O-covered GaAs(110) at a coverage of 17.7 O atoms/nm², starting from the clean surface, periodic surface cell, 1.35 nm² in area by r²SCAN+rVV10 (remark: a rebuilt layer, which a real surface needn't reach; this method missed its lab check on level shifts) => E_HOMO of the slab's top half (vs. vacuum level) -5.94 eV, conduction band minimum of the slab's upper half relative to vacuum -3.94 eV
H-terminated Si(110) surface, one H atop each top Si atom, after I substitution of 7.2 H nm⁻², periodic surface cell, 1.25 nm² in area by HSE06//r²SCAN+rVV10 (remark: a rebuilt layer, which a real surface needn't reach; r2SCAN+rVV10 missed its lab check on level shifts) => E_HOMO of the slab's top half (vs. vacuum level) -5.39 eV, conduction band minimum of the slab's upper half relative to vacuum -4.13 eV
I-covered InP(110) at a coverage of 1.4 I atoms/nm², starting from the clean surface, periodic surface cell, 1.47 nm² in area by r²SCAN+rVV10 (remark: this method missed its lab check on level shifts) => E_HOMO of the slab's top half (vs. vacuum level) -5.73 eV, conduction band minimum of the slab's upper half relative to vacuum -4.27 eV
initially bare Si0.5Ge0.5(100)-p(2×2) with buckled dimers after adsorption of 13.1 O per nm², periodic surface cell, 1.23 nm² in area by r²SCAN+rVV10 (remark: a rebuilt layer, which a real surface needn't reach; one random arrangement of the alloy; this method missed its lab check on level shifts) => E_HOMO of the slab's top half (vs. vacuum level) -4.75 eV, conduction band minimum of the slab's upper half relative to vacuum -3.46 eV
OH/H-terminated Ge(100)-(2×1), one OH and one H per dimer with the OH all on one side of the row, with 2.3 OH per nm² replaced by F, periodic surface cell, 1.28 nm² in area by HSE06//r²SCAN+rVV10 (remark: r2SCAN+rVV10 missed its lab check on level shifts) => E_HOMO of the slab's top half (vs. vacuum level) -6.06 eV, conduction band minimum of the slab's upper half relative to vacuum -4.29 eV
rearranged form of fluorinated hexagonal La2O3(0001), with F, after replacing 2.5 O per nm² by 2 F each, periodic surface cell, 1.20 nm² in area by HSE06//r²SCAN+rVV10 (remark: a rebuilt layer, which a real surface needn't reach) => E_HOMO of the slab's top half (vs. vacuum level) -7.28 eV, conduction band minimum of the slab's upper half relative to vacuum -0.97 eV